With r2SCAN+rVV10 on rescaled rev-vdW-DF2 geometries, we obtain for nitrogen interstitial in the subsurface region of Ir(111) (most stable subsurface site within 2.15 Å of the surface, 1.7 N per nm²) (remark: the same calculation in rev-vdW-DF2 missed its lab check on pure metals) a nitrogen absorption energy (gas reference: NH₃ minus 3/2 H₂, negative for exothermic uptake) of 2.68 eV and a ΔE vs. N(ads) of 1.99 eV.
Calculations on subsurface interstitial F under the Si-terminated tetragonal WSi2(112) surface (1.2 F atoms/nm², most stable site 2.15 to 4.3 Å deep) with RPBE on rescaled rev-vdW-DF2 geometries (remark: the same calculation in rev-vdW-DF2 missed its lab check on pure metals; metastable, as a structure with a displaced host atom lies lower) yield an E_abs of F (gas ref. HF − 0.5 H₂, exothermic negative) of 4.94 eV and a ΔE vs. F(ads) of 6.59 eV.
With RPBE on rescaled rev-vdW-DF2 geometries, we obtain for oxygen interstitial in the subsurface region of Cu(110) (1.8 O atoms/nm², lowest-energy site 2.15–4.3 Å below the surface) (remark: the same calculation in rev-vdW-DF2 missed its lab check on pure metals) an O absorption energy relative to H₂O(g) − H₂(g) (negative if exothermic) of 2.78 eV and a ΔE vs. O(ads) of 1.78 eV.
Calculations on interstitial fluorine just below the silicon-terminated (111) surface of C54-phase TiSi₂ (axes a < b < c, 1.5 F atoms/nm², most stable site 2.15 to 4.3 Å deep) with rev-vdW-DF2 (remark: this method missed its lab check on pure metals; the clean surface is partly reconstructed; a host atom moved far off its site) yield an E_abs of F (gas ref. HF − 0.5 H₂, exothermic negative) of 1.74 eV and a ΔE vs. F(ads) of 2.91 eV.
Calculations on a subsurface F interstitial in Al₃Sc(111) (Al/Sc termination) (1.1 F atoms/nm², lowest-energy site 2.15–4.3 Å below the surface) with r2SCAN+rVV10 on rescaled rev-vdW-DF2 geometries (remark: the same calculation in rev-vdW-DF2 missed its lab check on pure metals) yield an E_abs of F (gas ref. HF − 0.5 H₂, exothermic negative) of 0.38 eV and a ΔE vs. F(ads) of 2.31 eV.
Calculations on subsurface H_i in MoSi₂(112) (tetragonal, Si termination) (most stable subsurface site within 2.15 Å of the surface, 1.2 H per nm²) with BEEF-vdW on rescaled rev-vdW-DF2 geometries (remark: the same calculation in rev-vdW-DF2 missed its lab check on pure metals) yield an energy change per hydrogen atom absorbed from H₂ gas (negative if energy is released) of 0.89 eV and a ΔE vs. H(ads) of 1.38 eV.
With r2SCAN+rVV10 on rescaled rev-vdW-DF2 geometries, we obtain for a subsurface P interstitial in IrAl(110) (Al/Ir termination) (2.0 P atoms/nm², lowest-energy site 2.15–4.3 Å below the surface) (remark: the same calculation in rev-vdW-DF2 missed its lab check on pure metals; a whole plane shifted sideways, so it may depend on the slab's size; metastable, as a structure with a displaced host atom lies lower) a phosphorus absorption energy (gas reference: PH₃ minus 3/2 H₂, negative for exothermic uptake) of 5.67 eV and a ΔE vs. P(ads) of 6.77 eV.
With BEEF-vdW on rescaled rev-vdW-DF2 geometries, we obtain for subsurface interstitial B in stepped Mo(321) (1.8 B atoms/nm², lowest-energy site 2.15–4.3 Å below the surface) (remark: the same calculation in rev-vdW-DF2 missed its lab check on pure metals) a boron absorption energy (gas reference: BH₃ minus 3/2 H₂, negative for exothermic uptake) of 0.51 eV and a ΔE vs. B(ads) of 1.58 eV.
Calculations on subsurface interstitial N under the Si-terminated MnP-type RhSi(011) surface (axes b < a < c, 1.3 N atoms/nm², most stable site 2.15 to 4.3 Å deep) with r2SCAN+rVV10 on rescaled rev-vdW-DF2 geometries (remark: the same calculation in rev-vdW-DF2 missed its lab check on pure metals; a whole plane shifted sideways, so it may depend on the slab's size) yield a nitrogen absorption energy (gas reference: NH₃ minus 3/2 H₂, negative for exothermic uptake) of 3.15 eV and a ΔE vs. N(ads) of 1.52 eV.
With r2SCAN+rVV10 on rescaled rev-vdW-DF2 geometries, we obtain for subsurface interstitial F under the Al/Ni-terminated NiAl(110) surface (1.4 F atoms/nm², most stable site 2.15 to 4.3 Å deep) (remark: the same calculation in rev-vdW-DF2 missed its lab check on pure metals) an E_abs of F (gas ref. HF − 0.5 H₂, exothermic negative) of 2.60 eV.
With BEEF-vdW on rescaled rev-vdW-DF2 geometries, we obtain for hydrogen interstitial in the subsurface region of Rh(100) (most stable subsurface site within 2.15 Å of the surface, 1.7 H per nm²) (remark: the same calculation in rev-vdW-DF2 missed its lab check on pure metals) an energy change per hydrogen atom absorbed from H₂ gas (negative if energy is released) of 0.49 eV and a ΔE vs. H(ads) of 0.79 eV.
Calculations on a subsurface O interstitial in NiSi(111) (Ni/Si termination) (axes b < a < c, 1.3 O atoms/nm², most stable site 2.15 to 4.3 Å deep) with RPBE on rescaled rev-vdW-DF2 geometries (remark: the same calculation in rev-vdW-DF2 missed its lab check on pure metals) yield an O absorption energy relative to H₂O(g) − H₂(g) (negative if exothermic) of 2.29 eV and a ΔE vs. O(ads) of 3.29 eV.
With r2SCAN+rVV10 on rescaled rev-vdW-DF2 geometries, we obtain for subsurface interstitial H under the Ru(10-10) surface (1.4 H atoms/nm², most stable site up to 2.15 Å deep) (remark: the same calculation in rev-vdW-DF2 missed its lab check on pure metals) an energy change per hydrogen atom absorbed from H₂ gas (negative if energy is released) of 0.44 eV and a ΔE vs. H(ads) of 1.09 eV.
Calculations on oxygen interstitial in the subsurface region of Pd(100) (most stable subsurface site within 2.15 Å of the surface, 1.6 O per nm²) with BEEF-vdW on rescaled rev-vdW-DF2 geometries (remark: the same calculation in rev-vdW-DF2 missed its lab check on pure metals) yield an O absorption energy relative to H₂O(g) − H₂(g) (negative if exothermic) of 2.31 eV and a ΔE vs. O(ads) of 1.03 eV.
Calculations on interstitial chlorine just below the silicon-terminated (111) surface of NiSi₂ (2.0 Cl atoms/nm², lowest-energy site 2.58–5.16 Å below the surface) with RPBE on rescaled rev-vdW-DF2 geometries (remark: the same calculation in rev-vdW-DF2 missed its lab check on pure metals; a whole plane shifted sideways, so it may depend on the slab's size) yield an E_abs of Cl (gas ref. HCl − 0.5 H₂, exothermic negative) of 5.67 eV and a ΔE vs. Cl(ads) of 6.65 eV.
With BEEF-vdW on rescaled rev-vdW-DF2 geometries, we obtain for hydrogen interstitial in the subsurface region of Pt(111) (2.1 H atoms/nm², lowest-energy site 2.15–4.3 Å below the surface) (remark: the same calculation in rev-vdW-DF2 missed its lab check on pure metals) an energy change per hydrogen atom absorbed from H₂ gas (negative if energy is released) of 0.73 eV and a ΔE vs. H(ads) of 1.04 eV.
With RPBE on rescaled rev-vdW-DF2 geometries, we obtain for interstitial hydrogen just below the silicon-terminated (101̄2) surface of TaSi₂ (most stable subsurface site within 2.15 Å of the surface, 1.0 H per nm²) (remark: the same calculation in rev-vdW-DF2 missed its lab check on pure metals) an energy change per hydrogen atom absorbed from H₂ gas (negative if energy is released) of 0.69 eV and a ΔE vs. H(ads) of 0.90 eV.
With RPBE on rescaled rev-vdW-DF2 geometries, we obtain for interstitial nitrogen just below the silicon-terminated (021) surface of ZrSi₂ (axes c < a < b, 1.6 N atoms/nm², most stable site up to 2.58 Å deep) (remark: the same calculation in rev-vdW-DF2 missed its lab check on pure metals; a host atom moved far off its site) a nitrogen absorption energy (gas reference: NH₃ minus 3/2 H₂, negative for exothermic uptake) of 1.31 eV and a ΔE vs. N(ads) of 1.15 eV.
Calculations on interstitial chlorine just below the silicon-terminated (111) surface of CoSi₂ (most stable subsurface site within 2.58 Å of the surface, 2.0 Cl per nm²) with r2SCAN+rVV10 on rescaled rev-vdW-DF2 geometries (remark: the same calculation in rev-vdW-DF2 missed its lab check on pure metals; the thin clean slab is slightly more stable with its upper planes slid; metastable, as a structure with a displaced host atom lies over 1 eV lower) yield an E_abs of Cl (gas ref. HCl − 0.5 H₂, exothermic negative) of 5.80 eV and a ΔE vs. Cl(ads) of 6.80 eV.
With rev-vdW-DF2, we obtain for subsurface interstitial H under the ferromagnetic Co(0001) surface (2.1 H atoms/nm², most stable site up to 2.15 Å deep) (remark: this method missed its lab check on pure metals) an energy change per hydrogen atom absorbed from H₂ gas (negative if energy is released) of 0.26 eV and a ΔE vs. H(ads) of 0.82 eV.
Calculations on subsurface interstitial O under the Al-terminated RuAl(100) surface (1.4 O atoms/nm², most stable site 2.15 to 4.3 Å deep) with rev-vdW-DF2 (remark: this method missed its lab check on pure metals) yield an O absorption energy relative to H₂O(g) − H₂(g) (negative if exothermic) of 1.49 eV and a ΔE vs. O(ads) of 2.73 eV.
With r2SCAN+rVV10 on rescaled rev-vdW-DF2 geometries, we obtain for hydrogen interstitial in the subsurface region of W(110) (most stable subsurface site within 2.15 Å of the surface, 1.8 H per nm²) (remark: the same calculation in rev-vdW-DF2 missed its lab check on pure metals) an energy change per hydrogen atom absorbed from H₂ gas (negative if energy is released) of 0.97 eV and a ΔE vs. H(ads) of 1.81 eV.
With RPBE on rescaled rev-vdW-DF2 geometries, we obtain for interstitial oxygen just below the silicon-terminated (011) surface of IrSi (axes b < a < c, 1.3 O atoms/nm², most stable site 2.15 to 4.3 Å deep) (remark: the same calculation in rev-vdW-DF2 missed its lab check on pure metals; a whole plane shifted sideways, so it may depend on the slab's size) an O absorption energy relative to H₂O(g) − H₂(g) (negative if exothermic) of 2.71 eV and a ΔE vs. O(ads) of 2.34 eV.
Calculations on interstitial nitrogen just below the aluminum-terminated (110) surface of Al₃Ta (most stable subsurface site within 2.15 Å of the surface, 1.4 N per nm²) with rev-vdW-DF2 (remark: this method missed its lab check on pure metals) yield a nitrogen absorption energy (gas reference: NH₃ minus 3/2 H₂, negative for exothermic uptake) of 0.90 eV and a ΔE vs. N(ads) of 0.94 eV.